Ag4Sc (I4/m)
functional: BLYP
DOS within ~0.4 eV of EF: 0.371 states/eV per atom

Ge2MgSrZn (I-4m2)
functional: mBEEF
DOS within ~0.4 eV of EF: 0.281 states/eV per atom

Hf4InN2Zn (P-6m2)
functional: DFT-r2SCAN
DOS within ~0.4 eV of EF: 0.301 states/eV per atom

B11 AuTi (P4/nmm), indium at the titanium position (InTi), 1 of 16 replaced
functional: r2SCAN+rVV10
DOS within ~0.4 eV of EF: 0.577 states/eV per atom

Al2C2CrTa3 (P3m1), neutral carbon-on-aluminum antisite (CAl) (15-fold site), 32-atom host supercell
functional: HISS
DOS within ~0.4 eV of EF: 0.287 states/eV per atom

Ga2InPd8 (Immm)
functional: DFT-PBEsol
DOS within ~0.4 eV of EF: 0.437 states/eV per atom
G_VRH: 54.01 GPa
modulus of elasticity (Hill average): 146.4 GPa
Hill-averaged Poisson ratio: 0.355
polycrystalline longitudinal sound velocity: 4.681 km/s
transverse acoustic velocity vT in polycrystalline form: 2.220 km/s

Ag2Au4Pd5 (P-1)
functional: DFT-PBEsol
DOS within ~0.4 eV of EF: 0.701 states/eV per atom

C6Cr3Mo2W (P3m1)
functional: DFT-PBEsol
DOS within ~0.4 eV of EF: 0.295 states/eV per atom
G_VRH: 256.5 GPa
modulus of elasticity (Hill average): 625.0 GPa
elastic constant C11: 645.3 GPa
elastic constant C12: 209.5 GPa
elastic constant C13: 193.4 GPa

Cu3Ge4La2Pt (P-4m2), neutral missing germanium atom (VGe) (site 1 of 3), 30-atom host supercell
functional: SG4
DOS within ~0.4 eV of EF: 0.465 states/eV per atom

CoFeGa4Ru2 (I4mm)
functional: BEEF-vdW
DOS within ~0.4 eV of EF: 0.723 states/eV per atom
spin polarization near the Fermi level: -31.14 %
largest on-site spin moment: 1.998 μ_B

Ge4NiPt3Y2 (C222)
functional: BLYP
remark: doubtful: the cells may differ in a second way, such as a distortion that only some of them made, so their differences needn't come from the stated change
DOS within ~0.4 eV of EF: 0.550 states/eV per atom

Fe4MoPt (F-43m), manganese at the molybdenum position (MnMo), 1 of 4 replaced
functional: BEEF-vdW
remark: doubtful
DOS within ~0.4 eV of EF: 0.931 states/eV per atom
spin polarization near the Fermi level: -10.11 %
total magnetization of the cell: 33.73 μ_B
largest on-site spin moment: 3.670 μ_B